{"compound": "platinum cobalt silicide (Pt6CoSi7)", "space_group": "P4/mmm, no. 123", "method": "DFT-HSE06", "remark": "without LO-TO splitting", "top zone-centre optical mode [1/cm]": 420}
{"compound": "AgBSi4N4", "space_group": "P-43m, no. 215", "method": "BLYP", "remark": "without LO-TO splitting", "top zone-centre optical mode [1/cm]": 1190}
{"compound": "intermetallic FeAg2", "space_group": "Pnma, no. 62", "method": "EAM (force field)", "remark": "without LO-TO splitting", "top zone-centre optical mode [1/cm]": 221}
{"compound": "hafnium cobalt germanide (Hf3Co4Ge4)", "space_group": "Immm, no. 71", "method": "PET-OMat-S (machine-learned potential)", "remark": "without LO-TO splitting", "top zone-centre optical mode [1/cm]": 300}